First-principles data

## amorphous Si3N4 with 4.3 NH2 and 4.3 NH per 100 Å² of surface, tetrakis(dimethylamido)hafnium adsorbed on a full inhibitor layer of pivalic acid (bound by tBuCOOH + NH2* → C5H9O2* + NH3; 3.4 per nm²), lateral cell area: 1.16 nm²
transition-state theory on optB88-vdW//r2SCAN+rVV10 results
remark: not checked against measurements; one patch of a glass that a learned potential made; the slab has a lower form; with estimated vibrations
base-10 logarithm of the rate constant for desorption of the intact molecule in s⁻¹ at 150 °C: 9.9
base-10 logarithm of the rate constant for desorption of the intact molecule in s⁻¹ at 250 °C: 11.7
base-10 logarithm of the rate constant for desorption of the intact molecule in s⁻¹ at 350 °C: 12.8

## clean TiN(100) surface, tricarbonyl(trimethylenemethane)ruthenium adsorbed on a full inhibitor layer of benzenethiol (bound by PhSH → C6H5S* + ½ H2; 2.8 per nm²), lateral cell area: 1.78 nm²
transition-state theory on optB88-vdW//r2SCAN+rVV10 results
remark: not checked against measurements; its electronic state is in doubt; with estimated vibrations
base-10 logarithm of the rate constant for desorption of the intact molecule in s⁻¹ at 150 °C: 11.0
base-10 logarithm of the rate constant for desorption of the intact molecule in s⁻¹ at 250 °C: 12.3

## bare Ru(0001), HfI4 adsorbed on a full inhibitor layer of ethanol (bound by EtOH → C2H5O* + ½ H2; 5.7 per nm²), 1.57 nm² cell
transition-state theory on r2SCAN+rVV10 results
remark: not checked against measurements; it binds more strongly between the inhibitors; rates may be too high at low temperature; with estimated vibrations
base-10 logarithm of the rate constant for desorption of the intact molecule in s⁻¹ at 150 °C: 12.3

## amorphous SiO2 surface with an OH density of 4.1 nm⁻², trichloro(cyclopentadienyl)hafnium adsorbed on a full inhibitor layer of (dimethylamino)trimethylsilane (bound by SiMe3(NMe2) + H* → SiC3H9* + C2H7N; 2.8 per nm²), lateral cell area: 1.45 nm²
transition-state theory on ωB97M-V//r2SCAN+rVV10 results
remark: not checked against measurements; one patch of a glass that a learned potential made; the slab has a lower form; with estimated vibrations
base-10 logarithm of the rate constant for desorption of the intact molecule in s⁻¹ at 150 °C: 10.9
base-10 logarithm of the rate constant for desorption of the intact molecule in s⁻¹ at 250 °C: 12.3

## amorphous Al2O3 surface with an OH density of 7.2 nm⁻², bis(tert-butylimido)bis(dimethylamido)molybdenum adsorbed on a full inhibitor layer of butylphosphonic acid (bound by BuPO3H2 + OH* → PC4H10O3* + H2O; 5.4 per nm²), lateral cell area: 1.11 nm²
transition-state theory on r2SCAN+rVV10 results
remark: not checked against measurements; crowded by its periodic images; one patch of a glass that a learned potential made; the reference layer relaxed to a lower form; the slab has a lower form; with estimated vibrations
base-10 logarithm of the rate constant for desorption of the intact molecule in s⁻¹ at 150 °C: 11.7

## bare W(110), tetrakis(dimethylamido)hafnium adsorbed on a full inhibitor layer of 3-hexyne (bound by hexyne → C6H9* + ½ H2; 3.4 per nm²), 1.48 nm² cell
transition-state theory on r2SCAN+rVV10 results
remark: not checked against measurements; with estimated vibrations
base-10 logarithm of the rate constant for desorption of the intact molecule in s⁻¹ at 150 °C: 11.6

## amorphous HfO2 surface with an OH density of 6.7 nm⁻², inhibitor layer of trimethylamine (bound by NMe3 → NMe3*), 1.19 nm² periodic slab, molecular surface concentration 0.8 nm⁻²
transition-state theory on optB88-vdW//r2SCAN+rVV10 results
remark: r2SCAN+rVV10 missed its lab check on layers' densities and losses; one patch of a glass that a learned potential made; this layer may not form
base-10 logarithm of the rate constant for desorption of the intact molecule in s⁻¹ at 150 °C: 4.6
base-10 logarithm of the rate constant for desorption of the intact molecule in s⁻¹ at 250 °C: 7.1
base-10 logarithm of the rate constant for desorption of the intact molecule in s⁻¹ at 350 °C: 8.7
base-10 logarithm of the rate constant for desorption of the intact molecule in s⁻¹ at 450 °C: 9.8

## Cu(111) (clean surface), trimethylaluminium adsorbed on a full inhibitor layer of acetic acid (bound by AcOH → C2H3O2* + ½ H2; 6.7 per nm²), lateral cell area: 1.48 nm²
transition-state theory on r2SCAN+rVV10 results
remark: not checked against measurements; with estimated vibrations
base-10 logarithm of the rate constant for desorption of the intact molecule in s⁻¹ at 150 °C: 12.7

## Mo(110) (clean surface), dicarbonyl(methylcyclopentadienyl)(nitrosyl)molybdenum adsorbed on a full inhibitor layer of butanethiol (bound by BuSH → C4H9S* + ½ H2; 5.9 per nm²), less one molecule per cell,, lateral cell area: 1.54 nm²
transition-state theory on r2SCAN+rVV10 results
remark: not checked against measurements; it binds more strongly between the inhibitors; with estimated vibrations
base-10 logarithm of the rate constant for desorption of the intact molecule in s⁻¹ at 150 °C: 11.9